* a-HfO$_2$ slab with 6.7 surface OH per nm², reaction O-H* + HfCl4 → O-HfCl3* + HCl at a full inhibitor layer of benzotriazole (bound by benzotriazole + OH* → C6H4N3* + H2O; 4.2 per nm²), less one molecule per cell,, surface cell area 1.19 nm², p = 10 Pa: transition-state theory on rev-vdW-DF2//r2SCAN+rVV10 (remark: not checked against measurements; an unconfirmed saddle; one patch of a glass that a learned potential made; with estimated vibrations) log10(net TOF / s⁻¹) at 150 °C, without competing reactions -4.7, log10(net TOF / s⁻¹) at 250 °C, without competing reactions -4.1, log10(net TOF / s⁻¹) at 350 °C, without competing reactions -3.8
* clean tungsten (110) surface, dichlorobis(cyclopentadienyl)hafnium adsorbed on a full inhibitor layer of aniline (bound by aniline → C6H6N* + ½ H2; 2.7 per nm²), less one molecule per cell,, 1.48 nm² supercell: rev-vdW-DF2//r2SCAN+rVV10 (remark: not checked against measurements) E$_{ads}$ of the molecule (negative = bound) -1.23 eV
* clean copper (110) surface, reaction HfCl4 → HfCl3* + Cl* at a full inhibitor layer of (dimethylamino)trimethylsilane (bound by SiMe3(NMe2) → SiC5H14N* + ½ H2; 1.9 per nm²), surface cell area 1.08 nm², p = 10 Pa: transition-state theory on rev-vdW-DF2//r2SCAN+rVV10 (remark: not checked against measurements; from a constrained structure, not a true saddle; the inhibitors move aside, over an unknown barrier; with estimated vibrations) log10 k$_{fwd}$ (k$_{fwd}$ in s⁻¹, adsorbed reactant) at 250 °C 7.5
* bare Ru(0001), tricarbonyl(trimethylenemethane)ruthenium adsorbed on a full inhibitor layer of (dimethylamino)dimethyl(octyl)silane (bound by SiMe2(nOct)(NMe2) → SiC12H28N* + ½ H2; 1.9 per nm²), less one molecule per cell,, 1.57 nm² cell: r2SCAN+rVV10 (remark: it binds more strongly between the inhibitors; the reference layer relaxed to a lower form) smallest separation between an C atom of the molecule and an H atom of an inhibitor 2.70 Å, precursor Ru height above the top non-hydrogen atom of the undisturbed layer 1.6 Å, sum of the Bader net atomic charges over the adsorbed molecule -0.02 e
* a-SiO$_2$ slab with 4.1 surface OH per nm², reaction O-H* + Mo(NMe2)4 → O-Mo(NMe2)3* + HNMe2 (Mo(NMe2)4 = tetrakis(dimethylamido)molybdenum) at a full inhibitor layer of bis(dimethylamino)dimethylsilane (bound by SiMe2(NMe2)2 + H* → SiC4H12N* + C2H7N; 2.1 per nm²), 1.45 nm² supercell: ωB97M-V//r2SCAN+rVV10 (remark: not checked against measurements; one patch of a glass that a learned potential made; the slab has a lower form) reaction energy with the products still adsorbed, referenced to the separated reactants -0.54 eV, reaction energy including product desorption, relative to the separated reactants 0.02 eV
* pristine TiN(100), reaction [C7H8N]* + MoO2Cl2 → Cl* + [C7H8N]MoO2Cl at a full inhibitor layer of p-toluidine (bound by toluidine → C7H8N* + ½ H2; 5.6 per nm²), less one molecule per cell,, 1.78 nm² supercell: r2SCAN+rVV10 (remark: not checked against measurements; in the adsorbed product the ligand only bridges to the surface) reaction energy with the products still adsorbed, referenced to the separated reactants -1.86 eV
* a-MoO$_3$ with 4.1 OH/nm² (Mo native oxide model), MoCl5 adsorbed on a full inhibitor layer of butylphosphonic acid (bound by BuPO3H2 + OH* → PC4H10O3* + H2O; 3.4 per nm²), 1.46 nm² supercell: transition-state theory on r2SCAN+rVV10 (remark: not checked against measurements; one patch of a glass that a learned potential made; with estimated vibrations) activation energy of non-dissociative desorption at 400 °C (Arrhenius) 1.03 eV, log10 of the attempt frequency for molecular desorption in s⁻¹ at 400 °C 17.4, log10 k$_{des}$ (k$_{des}$ in s⁻¹) for desorption of the intact molecule at 250 °C 7.4, log10 k$_{des}$ (k$_{des}$ in s⁻¹) for desorption of the intact molecule at 400 °C 9.6, log10 k$_{des}$ (k$_{des}$ in s⁻¹) for desorption of the intact molecule at 550 °C 11.0
* bare Mo(110), reaction MoF6 → MoF5* + F* at a full inhibitor layer of butanal (bound by butanal → C4H7O* + ½ H2; 5.9 per nm²), 1.54 nm² cell: r2SCAN+rVV10 (remark: not checked against measurements; from a constrained structure, not a true saddle; the inhibitors move aside, over an unknown barrier; the top may be a constrained point on the way into the layer) saddle-point energy relative to the isolated reactants -0.26 eV, ΔE$_{TS}$, inhibited minus uninhibited surface, each at its best site 3.12 eV